Calculated properties

Calculations on Se<sub>2</sub>S (C2, no. 5) with r2SCAN+rVV10 and r2SCAN yield an elastic stiffness constant C<sub>44</sub> of 16.4 GPa, an elastic stiffness constant C<sub>55</sub> of 20.5 GPa, an elastic stiffness constant C<sub>66</sub> of 5.2 GPa, an elastic stiffness constant C<sub>15</sub> of -9.8 GPa, an elastic stiffness constant C<sub>25</sub> of 7.5 GPa and an elastic stiffness constant C<sub>35</sub> of 0.7 GPa.
With r²SCAN, we obtain for MgBeSn2P4 (I-4) an elastic stiffness constant C<sub>16</sub> of -0.8 GPa.
Calculations on ramanite-(Rb) (RbB<sub>5</sub>O<sub>6</sub>(OH)<sub>4</sub>·2H<sub>2</sub>O) with r2SCAN+rVV10 and r2SCAN yield an elastic stiffness constant C<sub>44</sub> of 10.1 GPa, an elastic stiffness constant C<sub>55</sub> of 2.6 GPa and an elastic stiffness constant C<sub>66</sub> of 5.1 GPa.
With r²SCAN, we obtain for BeS (R3m) an elastic stiffness constant C<sub>11</sub> of 200 GPa, an elastic stiffness constant C<sub>12</sub> of 53.4 GPa, an elastic stiffness constant C<sub>13</sub> of 39.1 GPa, an elastic stiffness constant C<sub>33</sub> of 215 GPa, an elastic stiffness constant C<sub>44</sub> of 62.3 GPa and an elastic stiffness constant C<sub>14</sub> of 13.8 GPa.